Calculations on the etch step (*Si)GeH2F + HF(g) + H2O(g) → *SiH + GeH2F2(g) + H2O(g) (HF breaking the last Ge-Si back bond, with H2O as the proton's relay) on Si(111), with one H on each top Si atom (1.15 nm² cell) with r2SCAN+rVV10 (remark: its k-points omit Γ, so the gap may be too wide) yield an E_LUMO − E_vac of the slab (after the step, any gaseous product desorbed) of -3.62 eV.